Calculated properties

transition-state theory on rev-vdW-DF2//r2SCAN+rVV10 predicts that the reaction O-H* + HfCp(NMe2)3 → O-Hf(C5H5)(NMe2)2* + HNMe2 (HfCp(NMe2)3 = (cyclopentadienyl)tris(dimethylamido)hafnium) at a full inhibitor layer of 1,2,4-triazole (bound by triazole + OH* → C2H2N3* + H2O; 3.4 per nm²) on amorphous SiO2 with 4.1 OH per nm² (1.45 nm² cell, gas at 10 Pa) (remark: not checked against measurements; a spectator ligand has slipped on or left its metal; from a constrained structure, not a true saddle; one patch of a glass that a learned potential made; the slab has a lower form; with estimated vibrations) has a log10(r_net / s⁻¹) per site at 150 °C, competing reactions neglected of -17.9, a log10(r_net / s⁻¹) per site at 250 °C, competing reactions neglected of -15.4 and a log10(r_net / s⁻¹) per site at 350 °C, competing reactions neglected of -13.8.